Simulation summary

compound, system, method, remark, "log10 of the equilibrium fractional coverage by the intact molecule, ignoring reactions (250 °C)"
amorphous TiO₂ with 4.1 OH per 100 Å² of surface, "TiCl4 adsorbed on a full inhibitor layer of butanethiol (bound by BuSH + OH* → C4H9S* + H2O; 2.7 per nm²), less one molecule per cell,, 1.46 nm² cell, gas at 10 Pa", transition-state theory on r2SCAN+rVV10, not checked against measurements; one patch of a glass that a learned potential made; with estimated vibrations, 0.0